r²SCAN+rVV10 predicts that CsCuTeS$_3$ (C2/m) has a magnetization M of 0.00 μB/atom.

r²SCAN gives a (10-11)-oriented BaPbSi$_3$O$_9$ surface (P-6c2) (remark: perhaps lowered by a distortion) an E$_{surf}$ of 1.23 J/m2.

r²SCAN gives Ni2FeTe4 (C2/m) a bulk modulus B of 53 GPa.

GGA-PBEsol predicts that Ti$_8$Ga$_5$N$_4$ (P-6m2) has a ΔE$_f$ of -1.25 eV atom⁻¹.

r²SCAN predicts that a (211)-oriented MoBe$_2$ surface (Fd-3m) has an E$_{surf}$ of 3.33 J/m2.

r²SCAN+rVV10 gives Ta$_3$MoS$_8$ (P6$_3$/mmc) a density of 6.50 g/cm^3, a signed distance to the hull of all other phases (positive above) of 8 meV atom⁻¹, an atomisation energy per atom of 5.79 eV atom⁻¹ and a total DOS at the Fermi energy of 0.18 per eV per atom.

r²SCAN predicts that rhombohedral copper(I) ferrite has a ΔE$_f$ of -1.22 eV atom⁻¹. Measurements on CuFeO2 (R-3m) find a formation enthalpy of -122.5 kcal/mol (298 K).

r²SCAN predicts that a (001)-oriented HfZr$_2$Ni$_2$ surface (C2/m) (nonmagnetic calculation) has an E$_{surf}$ of 1.66 J/m2.